Relaxed structures from a DFT study of these cases:
- N on Si's site with added H near the interface of pseudomorphic Si0.5Ge0.5 on Si(001)
- N on Si's site near the interface of pseudomorphic Si0.5Ge0.5 on Si(001)

They can include metastable forms and reference structures, such as a clean host or a free molecule. Learned potentials proposed many of the starting structures, and made any amorphous part.

A periodic cell (Ge60HSi180, charge +1), relaxed in r2SCAN:
241
Lattice="12.174 0 0 0 12.174 0 0 0 33.1968" pbc="T T T"
Ge 7.895 0.591 0.697
Si 11.576 1.817 0.688
Si 3.035 3.021 0.743
Si 6.666 4.269 0.686
Ge 10.338 5.467 0.679
Ge 1.824 6.673 0.723
Si 5.456 7.964 0.697
Ge 9.105 9.164 0.706
Ge 0.618 10.31 0.706
Si 4.257 11.573 0.735
Ge 0.016 0.021 2.12
Si 3.644 1.209 2.123
Ge 7.238 2.452 2.116
Ge 10.987 3.629 2.114
Si 2.405 4.821 2.12
Ge 6.067 6.114 2.066
Ge 9.775 7.319 2.135
Si 1.219 8.5 2.132
Si 4.884 9.764 2.104
Si 8.471 10.963 2.134
Si 1.856 0.612 3.521
Si 5.438 1.792 3.526
Ge 9.118 3.038 3.525
Si 0.621 4.258 3.528
Ge 4.223 5.477 3.506
Ge 7.895 6.73 3.532
Si 11.627 7.881 3.521
Ge 3.05 9.149 3.514
Si 6.675 10.362 3.516
Ge 10.312 11.556 3.512
Si 6.076 -0.001 4.907
Ge 1.219 2.429 4.948
Ge 4.856 3.623 4.949
Si 0.016 6.069 4.894
Si 3.64 7.308 4.907
Si 7.28 8.565 4.905
Ge 10.986 9.704 4.912
Si 2.46 11.004 4.912
Ge 9.719 1.214 4.998
Ge 8.489 4.873 4.97
Si 7.847 0.616 6.331
Ge 10.39 5.475 6.348
Ge 1.84 6.661 6.315
Ge 5.469 7.903 6.292
Ge 9.118 9.091 6.325
Ge 0.641 10.416 6.336
Si 4.263 11.597 6.281
Si 11.574 1.815 6.375
Si 3.034 3.055 6.367
Si 6.682 4.221 6.356
Ge 3.657 1.217 7.748
Si 7.261 2.418 7.722
Si 10.989 3.628 7.729
Ge 1.201 8.525 7.741
Ge 4.849 9.78 7.705
Ge 8.548 10.99 7.728
Si 0.007 0.039 7.786
Si 2.46 4.852 7.75
Ge 6.079 6.056 7.757
Si 9.716 7.281 7.76
Si 5.486 1.863 9.147
Ge 9.13 3.016 9.079
Si 7.921 6.693 9.124
Ge 6.7 10.366 9.148
Si 10.383 11.549 9.14
Si 1.822 0.619 9.159
Ge 0.63 4.238 9.158
Si 4.246 5.442 9.15
Ge 11.527 7.901 9.179
Ge 3.036 9.151 9.179
Si 4.837 3.642 10.538
Ge 8.517 4.872 10.518
Si 2.406 11 10.537
Ge 6.111 0.062 10.576
Ge 9.74 1.185 10.551
Si 1.269 2.417 10.572
Si 0.036 6.078 10.562
Ge 3.663 7.265 10.58
Ge 7.316 8.5 10.566
Si 10.918 9.755 10.553
Ge 10.376 5.49 11.942
Ge 0.591 10.364 11.932
Ge 4.222 11.602 11.949
Si 7.94 0.618 12.004
Ge 11.61 1.805 11.966
Si 3.058 3.046 11.957
Ge 6.673 4.221 11.953
Si 1.827 6.637 11.962
Si 5.496 7.883 11.965
Si 9.131 9.183 11.955
Ge 1.225 8.486 13.335
Ge 4.893 9.727 13.338
Si 3.656 1.258 13.353
Si 7.338 2.424 13.373
Ge 10.965 3.655 13.405
Si 2.44 4.848 13.359
Ge 6.065 6.079 13.408
Ge 9.697 7.341 13.358
Si 8.567 10.982 13.356
Si 12.165 12.154 13.383
Ge 1.836 0.614 14.736
Ge 5.492 1.83 14.772
Si 9.109 3.063 14.772
Si 0.646 4.271 14.754
Si 4.223 5.451 14.786
Si 7.917 6.666 14.783
Ge 11.55 7.945 14.792
Ge 3.071 9.077 14.786
Ge 6.743 10.379 14.764
Si 10.365 11.559 14.754
Si 6.095 0.003 16.191
Ge 9.734 1.224 16.157
Ge 1.228 2.465 16.184
Si 4.872 3.671 16.17
Si 8.525 4.867 16.158
Ge 0.019 6.07 16.182
Si 3.664 7.25 16.188
Ge 7.324 8.496 16.186
Si 10.952 9.784 16.178
Ge 2.45 10.951 16.193
Si 6.702 4.272 17.526
Si 10.336 5.458 17.55
Si 7.903 0.601 17.561
Si 11.565 1.837 17.571
Si 3.086 3.053 17.562
Si 1.857 6.696 17.573
Si 5.466 7.893 17.559
Si 9.167 9.142 17.563
Si 0.59 10.352 17.56
Si 4.298 11.569 17.567
Si 12.173 0.007 18.917
Si 3.671 1.221 18.919
Si 7.307 2.447 18.898
Si 10.956 3.66 18.931
Si 2.452 4.866 18.925
Si 6.099 6.08 18.916
Si 9.761 7.3 18.907
Si 1.224 8.526 18.912
Si 4.877 9.73 18.914
Si 8.531 10.955 18.923
Si 1.83 0.614 20.264
Si 5.494 1.838 20.274
Si 9.128 3.046 20.276
Si 0.623 4.269 20.285
Si 4.276 5.471 20.281
Si 7.935 6.696 20.267
Si 11.585 7.908 20.282
Si 3.049 9.137 20.276
Si 6.705 10.34 20.276
Si 10.358 11.569 20.289
Si 6.101 0.006 21.623
Si 9.735 1.223 21.637
Si 1.219 2.433 21.632
Si 4.878 3.652 21.646
Si 8.528 4.873 21.639
Si 3.66 7.303 21.626
Si 7.326 8.516 21.629
Si 10.971 9.731 21.643
Si 2.435 10.966 21.627
Si 0.015 6.098 21.657
Si 7.917 0.607 22.999
Si 11.561 1.835 22.991
Si 3.044 3.037 22.992
Si 6.704 4.264 23.004
Si 10.359 5.481 23.004
Si 1.856 6.713 23.024
Si 5.496 7.898 22.971
Si 9.145 9.134 23.003
Si 0.632 10.352 23.015
Si 4.263 11.584 22.969
Si 4.91 9.75 24.278
Si 12.165 0.013 24.353
Si 3.653 1.218 24.358
Si 7.305 2.432 24.359
Si 10.956 3.653 24.365
Si 2.435 4.858 24.355
Si 6.093 6.088 24.363
Si 9.753 7.309 24.359
Si 1.247 8.539 24.389
Si 8.534 10.962 24.363
Si 1.805 0.64 25.706
Si 5.481 1.817 25.719
Si 9.128 3.04 25.723
Si 0.605 4.274 25.724
Si 4.263 5.441 25.714
Si 7.926 6.695 25.726
Si 11.585 7.928 25.734
Si 6.695 10.341 25.694
Si 10.353 11.571 25.723
Si 3.236 9.193 25.857
H 4.435 9.635 26.802
Si 9.726 1.215 27.086
Si 1.204 2.454 27.087
Si 4.869 3.63 27.087
Si 8.511 4.861 27.086
Si 12.154 6.09 27.092
Si 3.634 7.216 27.103
Si 7.272 8.511 27.07
Si 10.927 9.741 27.09
Si 2.368 11.027 27.108
Si 6.059 12.154 27.069
Si 7.887 0.599 28.432
Si 11.554 1.831 28.444
Si 3.037 3.046 28.446
Si 6.688 4.254 28.448
Si 10.331 5.475 28.448
Si 5.455 7.877 28.436
Si 9.095 9.127 28.44
Si 4.223 11.588 28.443
Si 1.797 6.686 28.459
Si 0.571 10.355 28.451
Si 12.167 0.014 29.812
Si 3.643 1.23 29.818
Si 7.287 2.423 29.806
Si 10.949 3.653 29.811
Si 2.43 4.868 29.813
Si 6.08 6.077 29.815
Si 9.715 7.305 29.801
Si 1.209 8.535 29.804
Si 4.84 9.732 29.766
Si 8.5 10.96 29.803
Si 11.55 7.918 31.148
Si 6.662 10.344 31.142
Si 1.826 0.608 31.18
Si 5.46 1.836 31.181
Si 9.119 3.033 31.161
Si 0.611 4.248 31.168
Si 4.254 5.477 31.18
Si 7.897 6.69 31.172
Si 3.043 9.134 31.162
Si 10.339 11.572 31.155
Si 9.753 1.222 32.527
Si 1.224 2.431 32.547
Si 8.48 4.851 32.517
Si 12.17 6.092 32.493
Si 3.659 7.319 32.527
Si 7.264 8.525 32.513
Si 10.944 9.747 32.502
Si 2.463 10.959 32.535
Si 6.041 12.161 32.515
Si 4.838 3.652 32.553

A periodic cell (Ge60HSi180, charge +1), relaxed in r2SCAN:
241
Lattice="12.174 0 0 0 12.174 0 0 0 33.1968" pbc="T T T"
Ge 7.924 0.609 0.716
Si 11.598 1.823 0.689
Si 3.051 3.026 0.744
Si 6.681 4.27 0.687
Ge 10.364 5.473 0.693
Ge 1.84 6.673 0.735
Si 5.476 7.969 0.709
Ge 9.132 9.168 0.724
Ge 0.635 10.315 0.716
Si 4.274 11.575 0.74
Ge 0.031 0.026 2.123
Si 3.659 1.212 2.123
Ge 7.258 2.463 2.128
Ge 11.009 3.628 2.119
Si 2.423 4.819 2.126
Ge 6.083 6.112 2.069
Ge 9.795 7.319 2.147
Si 1.235 8.502 2.138
Si 4.899 9.768 2.111
Si 8.49 10.968 2.141
Si 1.869 0.619 3.523
Si 5.45 1.796 3.527
Ge 9.135 3.05 3.535
Si 0.636 4.261 3.534
Ge 4.237 5.479 3.511
Ge 7.907 6.733 3.538
Si 11.644 7.885 3.531
Ge 3.063 9.153 3.519
Si 6.689 10.367 3.52
Ge 10.326 11.561 3.519
Si 6.085 0.002 4.907
Ge 4.868 3.622 4.95
Si 0.03 6.069 4.897
Si 3.653 7.309 4.908
Si 7.291 8.567 4.903
Ge 10.998 9.706 4.915
Si 2.471 11.008 4.911
Ge 9.729 1.216 4.997
Ge 1.23 2.43 4.95
Ge 8.504 4.878 4.973
Si 7.854 0.62 6.33
Ge 1.85 6.665 6.316
Ge 5.479 7.908 6.293
Ge 9.126 9.095 6.325
Ge 0.65 10.422 6.337
Si 4.27 11.6 6.281
Si 11.58 1.82 6.376
Si 3.042 3.059 6.368
Si 6.691 4.224 6.356
Ge 10.4 5.483 6.352
Ge 3.661 1.218 7.744
Si 7.267 2.418 7.716
Si 10.994 3.63 7.725
Si 2.466 4.853 7.747
Ge 1.208 8.527 7.736
Ge 4.856 9.781 7.699
Ge 8.553 10.991 7.722
Si 0.011 0.042 7.782
Ge 6.086 6.055 7.751
Si 9.724 7.284 7.756
Si 5.487 1.867 9.141
Ge 9.132 3.019 9.075
Si 4.249 5.447 9.146
Si 7.925 6.696 9.118
Ge 6.703 10.371 9.144
Si 10.384 11.552 9.135
Si 1.823 0.624 9.155
Ge 0.632 4.242 9.152
Ge 11.53 7.907 9.175
Ge 3.039 9.156 9.174
Ge 9.739 1.185 10.542
Si 4.837 3.643 10.528
Ge 8.517 4.873 10.509
Si 10.918 9.756 10.544
Si 2.406 11.001 10.528
Ge 6.11 0.064 10.566
Si 1.267 2.42 10.563
Si 0.037 6.08 10.553
Ge 3.663 7.266 10.571
Ge 7.315 8.5 10.555
Si 3.054 3.051 11.947
Ge 6.67 4.223 11.942
Ge 10.373 5.493 11.932
Si 9.126 9.185 11.945
Ge 0.588 10.368 11.924
Ge 4.217 11.606 11.939
Si 7.936 0.621 11.995
Ge 11.605 1.808 11.957
Si 1.824 6.64 11.954
Si 5.493 7.886 11.954
Si 3.648 1.26 13.339
Si 2.435 4.85 13.349
Ge 9.693 7.341 13.347
Ge 1.218 8.487 13.323
Ge 4.886 9.728 13.323
Si 8.559 10.981 13.341
Si 7.333 2.425 13.361
Ge 10.959 3.656 13.393
Ge 6.059 6.08 13.394
Si 12.159 12.155 13.371
Ge 1.827 0.617 14.725
Si 0.637 4.274 14.742
Ge 6.732 10.38 14.749
Si 10.355 11.558 14.738
Ge 5.481 1.833 14.756
Si 9.101 3.064 14.759
Si 4.215 5.454 14.775
Si 7.908 6.666 14.769
Ge 11.542 7.947 14.781
Ge 3.063 9.079 14.772
Ge 9.723 1.218 16.138
Si 8.514 4.865 16.144
Si 6.081 0.005 16.171
Ge 1.218 2.466 16.171
Si 4.864 3.671 16.156
Ge 0.009 6.07 16.171
Si 3.653 7.252 16.175
Ge 7.313 8.495 16.168
Si 10.941 9.784 16.165
Ge 2.441 10.951 16.178
Si 7.886 0.603 17.539
Si 3.075 3.055 17.548
Si 6.69 4.269 17.515
Si 10.319 5.457 17.535
Si 5.454 7.893 17.543
Si 9.15 9.142 17.545
Si 0.578 10.352 17.545
Si 11.552 1.831 17.551
Si 1.844 6.696 17.56
Si 4.285 11.57 17.552
Si 12.162 0.004 18.902
Si 3.66 1.221 18.903
Si 7.294 2.441 18.887
Si 10.938 3.649 18.907
Si 2.441 4.867 18.913
Si 6.086 6.08 18.9
Si 9.742 7.3 18.889
Si 1.208 8.526 18.898
Si 4.865 9.73 18.898
Si 8.509 10.958 18.898
Si 1.824 0.607 20.25
Si 5.48 1.831 20.265
Si 9.114 3.041 20.264
Si 0.601 4.256 20.254
Si 4.265 5.474 20.269
Si 7.913 6.697 20.253
Si 11.56 7.905 20.257
Si 3.034 9.137 20.257
Si 6.689 10.34 20.26
Si 10.331 11.572 20.257
Si 9.726 1.216 21.626
Si 1.204 2.425 21.609
Si 4.87 3.652 21.63
Si 8.516 4.872 21.619
Si 12.166 6.08 21.616
Si 3.646 7.306 21.614
Si 7.303 8.518 21.619
Si 10.938 9.738 21.605
Si 2.43 10.96 21.62
Si 6.085 12.172 21.618
Si 7.905 0.605 22.987
Si 11.557 1.824 22.98
Si 3.033 3.023 22.963
Si 6.697 4.261 22.988
Si 10.343 5.475 22.982
Si 1.819 6.692 22.968
Si 5.473 7.912 22.972
Si 9.123 9.13 22.982
Si 0.585 10.361 22.959
Si 4.258 11.568 22.982
Si 12.166 0.001 24.344
Si 3.649 1.216 24.346
Si 7.304 2.434 24.348
Si 10.947 3.648 24.342
Si 2.402 4.843 24.31
Si 6.086 6.097 24.339
Si 9.73 7.302 24.341
Si 1.173 8.525 24.305
Si 4.877 9.735 24.334
Si 8.52 10.955 24.346
Si 4.251 5.41 25.648
Si 2.996 9.18 25.642
Si 1.822 0.611 25.704
Si 5.477 1.828 25.705
Si 9.13 3.035 25.709
Si 0.597 4.253 25.705
Si 7.913 6.682 25.713
Si 11.551 7.916 25.707
Si 6.69 10.358 25.711
Si 10.344 11.569 25.71
Si 3.338 7.202 26.835
Si 6.097 0.01 27.072
Si 9.744 1.218 27.078
Si 1.214 2.435 27.07
Si 4.864 3.642 27.083
Si 8.521 4.858 27.073
Si 12.133 6.075 27.061
Si 7.39 8.55 27.053
Si 10.98 9.752 27.07
Si 2.436 10.966 27.075
H 4.591 7.625 27.706
Si 7.918 0.614 28.439
Si 11.571 1.828 28.438
Si 3.039 3.037 28.435
Si 6.701 4.249 28.432
Si 10.332 5.469 28.446
Si 0.621 10.364 28.436
Si 4.272 11.577 28.423
Si 1.754 6.675 28.465
Si 9.179 9.152 28.458
Si 5.792 8.012 28.667
Si 0.019 0.011 29.804
Si 3.656 1.217 29.802
Si 7.306 2.43 29.811
Si 10.967 3.65 29.805
Si 2.449 4.862 29.802
Si 9.75 7.304 29.807
Si 1.224 8.547 29.801
Si 4.879 9.802 29.849
Si 8.536 10.975 29.81
Si 6.127 6.034 29.86
Si 1.844 0.608 31.176
Si 5.473 1.831 31.171
Si 9.14 3.039 31.164
Si 0.626 4.256 31.165
Si 4.257 5.486 31.188
Si 7.943 6.697 31.201
Si 11.576 7.921 31.16
Si 3.053 9.128 31.175
Si 6.722 10.376 31.194
Si 10.37 11.58 31.161
Si 6.07 0.013 32.543
Si 9.776 1.226 32.53
Si 1.246 2.437 32.541
Si 4.854 3.648 32.547
Si 8.511 4.846 32.533
Si 0.019 6.092 32.5
Si 3.678 7.322 32.543
Si 7.293 8.529 32.537
Si 10.966 9.751 32.509
Si 2.478 10.963 32.539

A periodic cell (Ge60HSi180, charge +1), relaxed in r2SCAN:
241
Lattice="12.174 0 0 0 12.174 0 0 0 33.1968" pbc="T T T"
Ge 7.912 0.595 0.718
Si 11.594 1.817 0.703
Si 6.676 4.263 0.699
Ge 10.349 5.473 0.698
Ge 1.84 6.668 0.746
Si 5.468 7.961 0.715
Ge 9.121 9.16 0.729
Ge 0.631 10.31 0.73
Si 3.046 3.021 0.755
Si 4.27 11.57 0.751
Ge 0.026 0.02 2.136
Si 3.653 1.206 2.134
Ge 7.251 2.451 2.133
Ge 10.997 3.627 2.124
Si 2.417 4.813 2.137
Ge 6.075 6.106 2.078
Si 1.231 8.495 2.149
Si 4.893 9.76 2.119
Si 8.482 10.959 2.149
Ge 9.787 7.316 2.156
Si 1.863 0.613 3.534
Si 5.445 1.79 3.537
Ge 9.127 3.04 3.541
Si 0.626 4.256 3.541
Ge 4.231 5.473 3.522
Ge 7.899 6.727 3.547
Si 11.636 7.879 3.539
Ge 3.058 9.147 3.53
Si 6.682 10.36 3.529
Ge 10.318 11.555 3.528
Si 0.022 6.063 4.906
Si 3.646 7.303 4.918
Si 7.284 8.56 4.912
Ge 10.991 9.7 4.923
Si 2.465 11.001 4.921
Si 6.079 12.169 4.916
Ge 9.722 1.209 5.006
Ge 1.222 2.425 4.958
Ge 4.861 3.616 4.959
Ge 8.495 4.87 4.98
Si 7.847 0.614 6.339
Ge 1.842 6.659 6.325
Ge 5.472 7.902 6.303
Ge 9.119 9.088 6.334
Ge 0.643 10.416 6.346
Si 4.264 11.594 6.291
Si 11.573 1.813 6.385
Si 3.034 3.053 6.376
Si 6.684 4.217 6.365
Ge 10.391 5.475 6.359
Si 7.26 2.411 7.726
Si 10.987 3.623 7.734
Ge 1.2 8.521 7.745
Ge 4.849 9.774 7.709
Ge 8.546 10.985 7.731
Si 0.004 0.036 7.792
Ge 3.654 1.213 7.752
Si 2.459 4.848 7.755
Ge 6.079 6.049 7.76
Si 9.716 7.277 7.765
Ge 9.125 3.013 9.083
Si 7.917 6.69 9.127
Si 10.377 11.545 9.144
Si 1.816 0.617 9.165
Si 5.48 1.861 9.15
Ge 0.625 4.236 9.161
Si 4.242 5.441 9.155
Ge 11.523 7.9 9.184
Ge 3.031 9.149 9.183
Ge 6.696 10.365 9.153
Si 4.829 3.637 10.537
Ge 8.51 4.867 10.518
Si 2.399 10.995 10.537
Ge 6.103 0.058 10.575
Ge 9.732 1.179 10.551
Si 1.26 2.413 10.572
Si 0.03 6.074 10.562
Ge 3.656 7.26 10.58
Ge 7.308 8.494 10.564
Si 10.911 9.749 10.553
Ge 10.366 5.487 11.941
Ge 0.58 10.361 11.932
Ge 4.211 11.6 11.948
Si 7.929 0.615 12.004
Ge 11.598 1.802 11.965
Si 3.047 3.045 11.957
Ge 6.662 4.218 11.95
Si 1.817 6.634 11.963
Si 5.486 7.88 11.964
Si 9.119 9.179 11.954
Si 3.642 1.254 13.348
Ge 1.211 8.48 13.332
Ge 4.88 9.722 13.332
Si 8.551 10.975 13.349
Si 7.325 2.42 13.369
Ge 10.952 3.649 13.401
Si 2.428 4.844 13.358
Ge 6.053 6.074 13.403
Ge 9.685 7.335 13.356
Si 12.15 12.148 13.379
Ge 1.819 0.609 14.731
Si 10.347 11.553 14.747
Ge 5.475 1.827 14.766
Si 9.092 3.06 14.766
Si 0.629 4.267 14.751
Si 4.209 5.447 14.784
Si 7.901 6.66 14.78
Ge 11.535 7.941 14.79
Ge 3.056 9.072 14.782
Ge 6.725 10.374 14.759
Ge 9.713 1.214 16.144
Ge 1.209 2.457 16.177
Si 4.857 3.666 16.166
Si 8.508 4.859 16.155
Ge 0.001 6.063 16.179
Si 3.646 7.245 16.184
Ge 7.307 8.49 16.178
Si 10.934 9.779 16.174
Ge 2.433 10.945 16.187
Si 6.075 12.173 16.182
Si 6.684 4.264 17.525
Si 10.314 5.452 17.548
Si 7.88 0.598 17.551
Si 11.54 1.829 17.556
Si 3.067 3.044 17.553
Si 1.836 6.688 17.567
Si 5.448 7.885 17.552
Si 9.145 9.135 17.556
Si 0.57 10.349 17.554
Si 4.277 11.564 17.561
Si 12.147 0.004 18.907
Si 3.655 1.215 18.914
Si 7.289 2.436 18.899
Si 10.933 3.643 18.92
Si 2.429 4.853 18.915
Si 6.081 6.075 18.912
Si 9.739 7.296 18.903
Si 1.197 8.518 18.904
Si 4.857 9.723 18.905
Si 8.508 10.953 18.91
Si 1.803 0.619 20.251
Si 5.475 1.828 20.278
Si 9.109 3.037 20.276
Si 0.596 4.251 20.27
Si 4.255 5.45 20.265
Si 7.91 6.69 20.268
Si 11.558 7.897 20.274
Si 3.024 9.128 20.258
Si 6.684 10.332 20.264
Si 10.328 11.566 20.275
Si 9.725 1.214 21.639
Si 1.206 2.43 21.635
Si 4.865 3.645 21.648
Si 8.513 4.867 21.636
Si 12.163 6.073 21.635
Si 3.615 7.277 21.6
Si 7.302 8.521 21.628
Si 10.939 9.732 21.625
Si 2.387 10.957 21.6
Si 6.09 12.162 21.623
Si 5.466 7.842 22.94
Si 4.211 11.612 22.936
Si 7.901 0.614 23.004
Si 11.555 1.825 22.998
Si 3.034 3.039 22.999
Si 6.693 4.26 23.003
Si 10.34 5.466 22.998
Si 1.812 6.678 22.996
Si 9.126 9.11 23.002
Si 0.586 10.345 22.993
Si 4.553 9.632 24.126
Si 1.165 8.502 24.346
Si 8.598 10.977 24.343
Si 0.013 0.006 24.358
Si 3.647 1.221 24.372
Si 7.312 2.439 24.368
Si 10.955 3.648 24.366
Si 2.426 4.861 24.364
Si 6.074 6.074 24.378
Si 9.732 7.289 24.363
H 5.772 10.046 25.053
Si 1.826 0.617 25.728
Si 5.485 1.831 25.718
Si 9.136 3.041 25.733
Si 0.604 4.26 25.729
Si 4.25 5.462 25.728
Si 7.913 6.683 25.723
Si 11.542 7.9 25.736
Si 2.96 9.1 25.747
Si 10.39 11.578 25.748
Si 7.005 10.445 25.964
Si 9.752 1.226 27.103
Si 1.221 2.441 27.093
Si 4.872 3.645 27.096
Si 8.524 4.862 27.098
Si 0.001 6.083 27.097
Si 3.652 7.287 27.088
Si 10.969 9.736 27.101
Si 2.436 10.968 27.086
Si 6.095 0.062 27.152
Si 7.347 8.467 27.155
Si 7.942 0.631 28.493
Si 11.579 1.829 28.462
Si 3.047 3.042 28.456
Si 6.698 4.254 28.459
Si 10.351 5.473 28.46
Si 1.827 6.696 28.46
Si 5.467 7.908 28.46
Si 9.167 9.127 28.497
Si 0.622 10.349 28.459
Si 4.259 11.555 28.462
Si 0.017 0.002 29.82
Si 3.652 1.216 29.817
Si 7.308 2.446 29.847
Si 10.966 3.65 29.825
Si 2.445 4.87 29.819
Si 6.082 6.077 29.817
Si 9.75 7.287 29.84
Si 1.227 8.527 29.82
Si 4.873 9.732 29.818
Si 8.528 10.961 29.838
Si 1.841 0.602 31.193
Si 5.468 1.824 31.19
Si 9.143 3.043 31.191
Si 0.626 4.254 31.179
Si 4.263 5.477 31.192
Si 7.902 6.693 31.182
Si 11.577 7.914 31.18
Si 3.052 9.129 31.184
Si 6.69 10.347 31.181
Si 10.367 11.572 31.179
Si 9.771 1.22 32.546
Si 8.491 4.858 32.535
Si 0.016 6.085 32.517
Si 3.673 7.314 32.547
Si 7.283 8.519 32.538
Si 10.963 9.743 32.526
Si 6.06 12.163 32.54
Si 1.24 2.433 32.554
Si 4.849 3.645 32.56
Si 2.475 10.955 32.553
